With AM05, we obtain for Zr4Bi3AsSe4 (Cm) (remark: doubtful: it includes the strain energy of another functional's geometry) a mixing energy relative to ZrAsSe and ZrBiSe in the Immm structure of 9.294 meV per atom.